First-principles data

Compound & Space group & System & Functional & Remark & Surface formation energy [J/m2] \\
\hline
LiCuTe & No. 216 & (110) facet & r²SCAN & - & 0.54 \\
Ag3SnGe3SiP6 & I222 & (101) surface & r²SCAN+rVV10 & may be polar & 1.05 \\
Y$_7$Ta$_3$O$_{18}$ & No. 2 & (010) facet & r²SCAN & may be polar & 1.53 \\
TaMoN & No. 129 & (001) facet & r²SCAN & - & 1.43 \\
PbSn$_2$O$_6$ & No. 60 & (210) facet & r²SCAN & - & 1.35 \\
double perovskite Cs$_2$InSbCl$_6$ & - & (110) facet & r²SCAN+rVV10 & - & 0.20 \\
ScHf$_3$N & No. 31 & (021) facet & r²SCAN & - & 1.89 \\
TaSb$_3$O$_8$ & No. 2 & (11$\bar{1}$) facet & r²SCAN+rVV10 & - & 0.80 \\
NiMn(BO$_3$)$_2$ & No. 148 & (10$\bar{1}$4) facet & r²SCAN+U & - & 1.10 \\
Pr$_2$FeAlN$_4$ & No. 11 & (101) facet & r²SCAN & - & 1.30 \\
LuGG garnet & - & (110) facet & r²SCAN+rVV10 & - & 2.27 \\
TiTaB$_2$ & No. 26 & (011) facet & r²SCAN & - & 3.45 \\